Computed values

Q: What does r2SCAN meta-GGA give for HfZr2TiO8 (hafnium zirconium titanium oxide) (I-42m)?
A: The V/N is 11.0 Å^3/atom.